Calculated properties

crystal & symmetry & case & functional & result \\
\hline
TiBr3 & - & sheet & r2SCAN & work function 5.24 eV \\
Ge₂Si & I4̄m2 & +2% biaxial strain parallel to (110) & rev-vdW-DF2 & energy relative to the unstrained cell 7.194 meV/atom; mean in-plane stress, positive in tension 2.466 GPa \\